Calculated properties

LaPdMnGe₂ (space group I4̄m2, tetragonal), Pd_Ge[0], 25-atom simulation cell | DFT-r2SCAN | density of states within about 0.4 eV of the Fermi level 0.418 states/eV per atom | spin polarisation near the Fermi level 11.63 % | net spin moment of the cell 20.32 μB | largest spin moment on one atom 4.071 μB